Calculated properties

compound & space group & system & theory & remark & isotropic hyperfine parameter a for ²⁷Al [MHz] & axial hyperfine coupling constant b of ²⁷Al with A∥ = a + 2b [MHz] \\
\hline
wurtzite AlN & P63mc & C on N's site, charge +1, spin 1, about C1 symmetry, nucleus: Al with 3 N at 1.85 Å and 1 C at 2.15 Å, 2.15 Å from the atom with the most spin & DFT-HSE06 & the isotropic part lacks core polarization & -12.2 & 7.61 \\
alpha-aluminum(III) oxide & - & iron interstitial ($\mathrm{Fe_{i}}$), charge +3, spin 1/2, about Ci symmetry, nucleus: Al with 6 O at 1.80 to 2.10 Å, 2.85 Å from the atom with the most spin, mean of 2 alike, the higher in isotropic coupling's size of 2 such & DFT-HSE06 & the isotropic part lacks core polarization & 6.83 & 1.22 \\